With r2SCAN+D3(BJ)-ATM, we obtain for Ti5GeSb2 (101) [I4/mcm, No. 140] (9.2 Å thick) a work function of 3.89 eV. Calculations on NpAl4 (100) [Imma, No. 74] (6.6 Å thick) with PBEsol (remark: not the ground state) yield a work function of 3.71 eV.